compound; symmetry; case; method; mean linear thermal expansion coefficient from 300 to 1600 K by molecular dynamics with a universal interatomic potential [ppm/K]; thermal expansion anisotropy (max − min over the cell axes) from 300 K to 1600 K in MD with a universal interatomic potential [ppm/K]
GaNb4ScSi3; P-1; temperature: 1600; PET-MAD; 9.6; 1.3